Calculated properties

N on O's site in amorphous Ga-Zn oxide (Ga:Zn = 1:1), charge -1, as a nitride ion, with N bonded to Ga at 1.81 Å, Ga at 1.83 Å, Ga at 1.83 Å; DFT-r2SCAN (remark: a learned potential made the glass); highest harmonic frequency from a partial Hessian of the defect atoms only 858 1/cm; Bader effective charge of that N -1.66 e
fluorine-on-oxygen substitutional defect in amorphous indium-gallium-zinc oxide (In:Ga:Zn molar ratio of 5:1:6), fluorine incorporated as fluoride, binding zinc at 2.04 Å and two indium atoms at 2.22 and 2.28 Å, defect charge +1; DFT-r2SCAN (remark: a learned potential made the glass); highest harmonic frequency from a partial Hessian of the defect atoms only 337 1/cm; Bader effective charge of that F -0.79 e
F_O in amorphous In-Zn oxide (In:Zn = 2:1), Q = +1, fluoride ion, CN = 2, r(In–F) = 2.05/2.29 Å; DFT-r2SCAN (remark: a learned potential made the glass); highest harmonic frequency from a partial Hessian of the defect atoms only 460 1/cm; Bader effective charge of that F -0.80 e
one added water molecule (whole or as two hydroxyls) in amorphous Ga-Zn oxide (Ga:Zn = 5:1), charge 0, as a whole molecule, with O bonded to Ga at 1.96 Å; DFT-r2SCAN (remark: a learned potential made the glass); highest harmonic frequency from a partial Hessian of the defect atoms only 3648 1/cm; Bader effective charge of that O -1.28 e